First-principles data

Formula & Space group & System & Theory & Remark & Result \\
\hline
ordered Sn$_{0.5}$Ge$_{0.5}$O$_{2}$ & I$\bar{4}$m2, No. 119 & (001) plane strained biaxially by -1.6% & evGW@r²SCAN & - & calculated smallest direct gap 4.831 eV \\
Ga$_{5}$ScN$_{6}$ & P$\bar{4}$m2, No. 115 & - & DFT (PBEsol) & - & lowest optical phonon at the zone centre (negative if imaginary) 86.94 cm⁻¹; mean lattice thermal conductivity at 300 K 72.60 W/(m K); lattice thermal conductivity across the c axis at 300 K 89.41 W/(m K); lattice thermal conductivity along the c axis at 300 K 38.99 W/(m K); mean lattice thermal conductivity at 300 K with a single isotope of each element 80.39 W/(m K); mean electronic relative permittivity 6.220 \\
Ba3Ca3Bi2SbH3 & R32 & at 4 GPa & DFT (PBEsol) & - & volume 25 Å³/atom \\
AuO$_{2}$F$_{6}$ & P$\bar{1}$, No. 2 & at a pressure of 2 GPa & rev-vdW-DF2 & - & largest spin moment on one atom 0.424 μB \\
AuCuLu$_{10}$ & I4/mmm, No. 139 & - & SOGGA & - & volume 25 Å³/atom \\
PdBi$_{2}$ & I4/mmm, No. 139 & - & PET-OMAD-S (machine-learned potential) & without LO-TO splitting & highest zone-center phonon 106 cm-1 \\
TiNbMn2 & P4/mmm & - & rev-vdW-DF2 & - & magnetic moment 0.1 μB/atom \\
ScLuO$_{2}$ & R$\bar{3}$m, No. 166 & - & DFT (PBEsol) & - & bulk modulus 131 GPa \\